First-principles data

compound; system; functional; remark; G_rel (TS5, H transfer, 25 °C, zero at separated reactants) [kJ mol⁻¹]
aqueous cleavage of the Si-N bond of SiF3-NHSiH3 (a cluster model of silicon nitride) by NH2OH (by its O); associative attack at 1 molar etchant, with 3 more water molecules included explicitly; PBE0-D3(BJ)/SMD//B3LYP-D4; "this method missed its lab check; in ωB97M-V/SMD it lies below a neighboring minimum, so is no barrier from that side"; -15.9